Formula  Case  Theory  Remark  Result
gas-phase reaction W(NtBu)2(OiPr)2 → W(NtBu)2(OH)(OiPr) + propene  -  PBE0-D3(BJ)  not checked against measurements  one-step enthalpic barrier at 298 K 240.8 kJ/mol; entropy of activation at 298 K and 1 bar (one step) 10 J/(mol K)
gas-phase reaction In(iPr)3 → InH(iPr)2 + propene  -  PBE0-D3(BJ)  not checked against measurements  one-step enthalpic barrier at 298 K 133.9 kJ/mol; entropy of activation at 298 K and 1 bar (one step) -27 J/(mol K)
gas-phase abstraction Ru(PhEt)(chd) + CH3 → Ru(cyclo[C(CH2CH2)CHCHCHCHCH])(chd) + CH4  PhEt: ethylbenzene, chd: 1,3-cyclohexadiene  ωB97M-V//ωB97X-D3(BJ)  this method missed its lab check on activation energies  activation enthalpy at 298 K relative to the separated reactants on the doublet surface 54.7 kJ/mol
gas-phase reaction InMe2Cl + H2O → InMeCl(OH) + CH4  -  CCSD(T)//PBE0-D3(BJ)  not checked against measurements; the barrier from the reactants' complex may be much higher  one-step barrier height in enthalpy at 298 K with respect to the free reactants 63.7 kJ/mol
gas-phase reaction BH2Br → BBr + H2  -  ωB97M-V//PBE0-D3(BJ)  this method missed its lab check on main-group barriers  enthalpy barrier at 298 K for one step 375.4 kJ/mol
gas-phase reaction SiH3(CH2tBu) → SiH2 + neopentane  -  PBE0-D3(BJ)  the same calculation in ωB97M-V missed its lab check  one-step enthalpic barrier at 298 K 275.5 kJ/mol; entropy of activation at 298 K and 1 bar (one step) 6 J/(mol K)
gas-phase reaction AlH2Cl → AlH + HCl  -  r2SCAN+rVV10//PBE0-D3(BJ)  the same calculation in ωB97M-V missed its lab check on main-group barriers; the saddle lies below the separated products  enthalpy barrier at 298 K for one step 282.6 kJ/mol
gas-phase reaction Be(NMe2)2 → BeH(NMe2) + MeN=CH2  -  r2SCAN-D4//PBE0-D3(BJ)  not checked against measurements; the saddle lies below the separated products  one-step enthalpic barrier at 298 K 155.7 kJ/mol
gas-phase reaction Mg(OEt)2 → Mg(OH)(OEt) + C2H4  -  PBE0-D3(BJ)  not checked against measurements  one-step enthalpic barrier at 298 K 251.1 kJ/mol; entropy of activation at 298 K and 1 bar (one step) 3 J/(mol K)
the gas-phase reaction Mo(cyclo[CH2CHCHCHCHCHCH])(CO)2 + B(OH)(OSiH3)2 → MoH(cyclo[CH2CHCHCHCHCHCH])(OB(OSiH3)2)(CO)2  second reactant: a molecular model of boron's hydroxyl; surface modeled: silica  PBE0-D3(BJ)//ωB97X-D3(BJ)  not checked against measurements  enthalpy of the singlet transition state relative to the separated reactants at 298 K -1.9 kJ/mol
gas-phase reaction Ru(C6H6) + Si(OH)(NH2)3 → RuH(OSi(NH2)3)(C6H6)  second reactant: a molecular model of a silanol on nitride; surface modeled: silicon nitride  ωB97M-V//ωB97X-D3(BJ) (ωB97X-V for some structures)  not checked against measurements; another of the model's groups binds in the highest saddle, which may lie too low  enthalpy of the singlet transition state relative to the separated reactants at 298 K -67.0 kJ/mol
metathesis reaction TaF$_5$ + Si$_2$H$_6$ → TaHF$_4$ + SiH$_3$SiH$_2$F in the gas phase  -  PBE0-D3(BJ)//ωB97X-D3(BJ)  not checked against measurements  enthalpy of the singlet transition state relative to the separated reactants at 298 K 67.4 kJ/mol